First-principles data

monoclinic Y4N2S3 (space group No. 12)
functional: PBEsol-1/2
PBEsol-1/2 lowest direct band gap minus fundamental band gap: 0.05 eV

alpha-Al2O3 (space group R-3c)
functional: PBEsol-1/2
PBEsol-1/2 lowest direct band gap minus fundamental band gap: 0.00 eV